NiFeW₂B₂ (space group Pmn2₁) / r2SCAN / atomic volume: 10.3 Å³ per atom
Pt₅NiCo₃ (space group Imm2) / r2SCAN / B_0: 227 GPa
SnRb₂Te₃ (space group P1̄) / HSE06 / calculated minimum vertical gap between the valence and conduction bands: 2.01 eV
(111)-oriented Pa₃LuN₄ surface (space group Cmmm) / r2SCAN / E_surf: 2.02 J/m²
LiNi16Si24Te8 (space group P3m1) / r2SCAN / ρ: 5.65 g/cc / energy above the convex hull of competing phases: 96 meV atom⁻¹ / cohesive energy E_c: 4.50 eV atom⁻¹ / DOS at E_F: 0.46 per eV per atom
FeNi₂₃Zn₆O₃₀ (space group Cm) / r2SCAN+U / smallest principal value of the conduction-band effective mass tensor: 0.30 m_e / electron effective mass in the heaviest direction: 0.31 m_e / vertical energy gap from the conduction band edge to the next band up: 0.72 eV / minimum interband spacing to the next-higher band over near-edge electron states: 0.57 eV / splitting between the spin-up and spin-down conduction band minima: 0.02 eV / VB1–VB2 splitting at the VBM: 1.07 eV
ZnSe2O5 (space group Pbcn), As on Se's site / the study of a defect (r2SCAN+rVV10, against HSE06's band edges, with one trapped carrier's self-interaction removed) / dopant E_form (mid-gap Fermi level): 0.61 eV
Na18LiSr2Mg19RhBi19 (space group P1), (001) surface / r2SCAN / E_ad (intact CH₄, r2SCAN): -0.10 eV
WY₂C₂ (space group C2/c) / r2SCAN / net spin moment: 0.00 μ_B/atom
CuNi₃ (space group R3̄m) / r2SCAN (remark: the magnetic order is undecided) / maximum on-site magnetic moment: 0.82 Bohr magnetons / magnetic polarization J: 0.57 T / spin polarization ratio at the Fermi energy (absolute value): 69 % / ferromagnetic stabilization energy relative to the lowest competing magnetic order: 0.0 meV per magnetic atom
RbLa2InO5 (space group Pnma), (210) surface / r2SCAN / E_surf: 0.88 J/m²
Ti₅PdTe₁₀ (space group Cm) / r2SCAN / formation energy per atom: -0.76 eV atom⁻¹
ScZn₃N₃ (space group P3̄m1) / r2SCAN / formation energy per atom: -0.59 eV atom⁻¹
ZrBe₄N₄ (space group C2/c) / HSE06 with spin-orbit coupling where it matters, averaged at 300 K, over all directions / HSE06 mean hole effective mass m_h*: 0.84 m_e
YAlSb (space group P4/nmm) / r2SCAN / atomic volume: 25.1 Å³ per atom
Ga₃InZrHf₉C₆Sb (space group P3m1) / PBEsol, for its lowest face / surface energy: 0.39 J/m² / work function: 4.52 eV
V₅Ag₈Na₂Rb₅O₂₀ (space group I4̄) / r2SCAN+rVV10 / conduction-band density of states effective mass: 1.83 m_e / hole density-of-states effective mass: 1.72 m_e / minimum interband spacing to the next-higher band over near-edge electron states: 0.17 eV / smallest principal value of the conduction-band effective mass tensor: 0.94 m_e / electron effective mass in the heaviest direction: 2.01 m_e / splitting between the spin-up and spin-down conduction band minima: 0.00 eV
WCd7As16 (space group I222), (121) surface / r2SCAN+rVV10 (remark: may be polar) / E_surf: 0.59 J/m²
CuGe₇V₈O₃₂ (space group Cm) / r2SCAN / net spin moment: 0.00 μ_B/atom
Sc5Sb4Se (space group Immm) / r2SCAN / atomic volume: 24.4 Å³ per atom
AlGaCu₂Te₄ (space group I4̄) / r2SCAN / atomic volume: 27.3 Å³ per atom
AgBO2 (space group Cc), (130) surface / r2SCAN (remark: may be polar) / E_surf: 0.57 J/m²
CaBa₂H₂O₂ (space group I4/mmm) / HSE06 / atomic volume: 19.4 Å³ per atom
Hf₂CN₄ (space group Immm) / r2SCAN / energy above the convex hull of competing phases: -44 meV atom⁻¹